DFT results

formula & symmetry & case & method & remark & result \\
\hline
Bi2GeO5 & Cmc21 & (001) plane strained biaxially by +3%, remaining dimensions unchanged & DFT (PBEsol) & - & lowest zone-center optical phonon frequency (negative if imaginary) 40.13 cm^-1; average high-frequency dielectric constant 5.286; n_avg (long-wavelength limit, mean over directions) 2.299 \\
Cu2CaP & I-4m2 & - & PET-OMat-S (machine-learned potential) & without LO-TO splitting & highest phonon wavenumber at q = 0 (without LO–TO splitting) 347 cm^-1 \\
La2MgSiO6 & C2/m & in the MgLa2TiO6 lattice & DFT (PBEsol) & without LO-TO splitting & highest phonon wavenumber at q = 0 (without LO–TO splitting) 662 cm^-1 \\
ZrSe2Br2 & C2/m & - & PET-OMAD-S+D3(BJ) (machine-learned potential) & without LO-TO splitting & highest phonon wavenumber at q = 0 (without LO–TO splitting) 308 cm^-1 \\
Pt2TiMgSr & I-4m2 & - & HSE06 hybrid DFT & without LO-TO splitting & highest phonon wavenumber at q = 0 (without LO–TO splitting) 314 cm^-1 \\
Ga3As2Sb & P3m1 & - & PET-OMAD-S (machine-learned potential) & - & c44 30.43 GPa; isotropic Poisson ratio (VRH) 0.249; calculated Vickers hardness (empirical relation) 5.135 GPa; aggregate compressional wave velocity VP 4.336 km s⁻¹; transverse sound velocity vt of the polycrystalline aggregate 2.507 km s⁻¹; Debye temperature from elastic wave velocities 284.9 K \\
NbC & Cmcm & - & r²SCAN+SOC & - & density of states within about 0.2 eV of the Fermi energy 0.346 states/eV per atom; average vF 5.729 10⁵ m/s \\
ordered Si1.5Ge0.5N2O & P1 & - & r2SCAN meta-GGA & - & static dielectric constant ε0 6.2 \\